{"compound": "hexagonal 4H-SiC(11-20), initially bare, with Cl adsorbed at 11.2 per nm²", "system": "1.07 nm² cell", "method": "r2SCAN+rVV10", "remark": "a rebuilt layer, which a real surface needn't reach; this method missed its lab check on level shifts", "ΔE_vac vs. the unmodified surface (referenced to the potential deep in the slab) [eV]": 0.04}
{"compound": "initially bare hexagonal La2O3(0001), after adsorbing 3.3 HCl per nm²", "system": "1.20 nm² cell", "method": "HSE06//r2SCAN+rVV10", "remark": "a rebuilt layer, which a real surface needn't reach", "ΔE_vac vs. the unmodified surface (referenced to the potential deep in the slab) [eV]": 0.75}
{"compound": "initially bare α-quartz SiO2(0001), closed by siloxane bridges, after replacing 1.4 O per nm² by S", "system": "1.44 nm² cell", "method": "rev-vdW-DF2//r2SCAN+rVV10", "ΔE_vac vs. the unmodified surface (referenced to the potential deep in the slab) [eV]": -0.05}
{"compound": "a rearranged form of amorphous Si3N4 with F and NH, after adsorbing 5.2 HF per nm²", "system": "1.16 nm² cell", "method": "HSE06//r2SCAN+rVV10", "remark": "a rebuilt layer, which a real surface needn't reach; one patch of a glass that a learned potential made", "ΔE_vac vs. the unmodified surface (referenced to the potential deep in the slab) [eV]": -1.34}
{"compound": "diamond(100)-(2×1), with one H on each dimer atom, after replacing 7.9 H per nm² by F", "system": "1.01 nm² cell", "method": "rev-vdW-DF2//r2SCAN+rVV10", "remark": "r2SCAN+rVV10 missed its lab check on level shifts", "ΔE_vac vs. the unmodified surface (referenced to the potential deep in the slab) [eV]": 2.27}
{"compound": "initially bare GaAs(110), after adsorbing 3.0 Cl per nm²", "system": "1.35 nm² cell", "method": "HSE06//r2SCAN+rVV10", "remark": "a rebuilt layer, which a real surface needn't reach; r2SCAN+rVV10 missed its lab check on level shifts", "ΔE_vac vs. the unmodified surface (referenced to the potential deep in the slab) [eV]": 0.90}
{"compound": "O adsorbed at 1.6 per nm² on H-terminated Ge(111) (one H on each top Ge)", "system": "1.25 nm² cell", "method": "HSE06//r2SCAN+rVV10", "remark": "r2SCAN+rVV10 missed its lab check on level shifts", "ΔE_vac vs. the unmodified surface (referenced to the potential deep in the slab) [eV]": 0.18}
{"compound": "initially bare MgO(100) in which 11.4 O per nm² have been substituted by S", "system": "1.41 nm² cell", "method": "r2SCAN+rVV10", "remark": "a rebuilt layer, which a real surface needn't reach; the slab may be too thin", "ΔE_vac vs. the unmodified surface (referenced to the potential deep in the slab) [eV]": 2.35}
{"compound": "initially bare amorphous Al2O3, after adsorbing 7.2 HCl per nm²", "system": "1.11 nm² cell", "method": "r2SCAN+rVV10", "remark": "a rebuilt layer, which a real surface needn't reach; one patch of a glass that a learned potential made", "ΔE_vac vs. the unmodified surface (referenced to the potential deep in the slab) [eV]": 1.02}